{"formula": "scandium-doped wurtzite AlN (33.3% of cation sites)", "case": "(0001) film at +2% biaxial strain, one quasi-random Al32Sc16N48 cell, single domain", "xc": "DFT (LDA)", "remark": "not checked against measurements", "piezoelectric constant d33,f of a clamped film (along its normal) [pm/V]": 27.80}
{"formula": "scandium-doped wurtzite GaN (50% of cation sites)", "case": "(0001) film at -1% biaxial strain, one quasi-random Ga24Sc24N48 cell, single domain", "xc": "DFT-PBEsol", "remark": "the same calculation in r2SCAN+rVV10 missed its lab check", "piezoelectric constant d33,f of a clamped film (along its normal) [pm/V]": 13.44}
{"formula": "lanthanum-doped wurtzite Al0.75Sc0.25N (8.33% of cation sites)", "case": "(0001) film at +1% biaxial strain, one quasi-random Al32Sc12La4N48 cell, single domain", "xc": "DFT (LDA)", "remark": "the same calculation in r2SCAN+rVV10 missed its lab check", "piezoelectric constant d33,f of a clamped film (along its normal) [pm/V]": 13.78}
{"formula": "wurtzite-type AlN with zinc substituted on 16.7% and zirconium on 16.7% of the cation sites", "case": "(0001) film at +2% biaxial strain, one quasi-random Al32Zn8Zr8N48 cell, single domain", "xc": "DFT-r2SCAN", "remark": "the same calculation in r2SCAN+rVV10 missed its lab check", "piezoelectric constant d33,f of a clamped film (along its normal) [pm/V]": 11.49}
{"formula": "polar orthorhombic (Pca21) ZrO2 with Er on 6.25% of the cation sites and compensating vacancies on 1.56% of the O sites", "case": "(111) film at 0% biaxial strain, one quasi-random Zr30Er2O63 cell, single domain, axis 1 the long one and 3 along the polarization as counted from fluorite", "xc": "DFT-r2SCAN", "remark": "not checked against measurements", "piezoelectric constant d33,f of a clamped film (along its normal) [pm/V]": -1.84}
{"formula": "wurtzite-type AlN with calcium substituted on 8.33% and titanium on 8.33% of the cation sites", "case": "(0001) film at -2% biaxial strain, one quasi-random Al40Ca4Ti4N48 cell, single domain", "xc": "DFT-PBEsol", "remark": "the same calculation in r2SCAN+rVV10 missed its lab check", "piezoelectric constant d33,f of a clamped film (along its normal) [pm/V]": 4.14}
{"formula": "gadolinium-doped wurtzite AlN (33.3% of cation sites)", "case": "(0001) film at +2% biaxial strain, one quasi-random Al32Gd16N48 cell, single domain", "xc": "DFT-PBEsol", "remark": "the same calculation in r2SCAN+rVV10 missed its lab check", "piezoelectric constant d33,f of a clamped film (along its normal) [pm/V]": 11.51}
{"formula": "Ge-substituted Pca2₁ Hf0.5Zr0.5O2, 6.25% of cation sites", "case": "(001) film at -2% biaxial strain, one quasi-random Hf15Zr15Ge2O64 cell, single domain, axis 1 the long one and 3 along the polarization as counted from fluorite", "xc": "DFT-r2SCAN", "remark": "not checked against measurements", "piezoelectric constant d33,f of a clamped film (along its normal) [pm/V]": -2.49}
{"formula": "beryllium-doped wurtzite ZnO (25% of cation sites)", "case": "(0001) film at +3% biaxial strain, one quasi-random Zn36Be12O48 cell, single domain", "xc": "r2SCAN+rVV10", "remark": "this method missed its lab check", "piezoelectric constant d33,f of a clamped film (along its normal) [pm/V]": 8.86}
{"formula": "wurtzite polymorph of ZnO", "case": "(0001) film at 0% biaxial strain, single domain", "xc": "r2SCAN+rVV10", "remark": "not checked against measurements; may be wrong, to judge by measurements", "piezoelectric constant d33,f of a clamped film (along its normal) [pm/V]": 5.95}
{"formula": "cadmium-doped wurtzite ZnO (25% of cation sites)", "case": "(0001) film at -2% biaxial strain, one quasi-random Zn36Cd12O48 cell, single domain", "xc": "DFT (LDA)", "remark": "the same calculation in r2SCAN+rVV10 missed its lab check; the gap is narrow, which makes responses unsure", "piezoelectric constant d33,f of a clamped film (along its normal) [pm/V]": 4.98}
{"formula": "polar orthorhombic (Pca21) HfO2 with La on 12.5% of the cation sites and compensating vacancies on 3.12% of the O sites", "case": "(001) film at 0% biaxial strain, one quasi-random Hf28La4O62 cell, single domain, axis 1 the long one and 3 along the polarization as counted from fluorite", "xc": "r2SCAN+rVV10", "remark": "not checked against measurements", "piezoelectric constant d33,f of a clamped film (along its normal) [pm/V]": -1.77}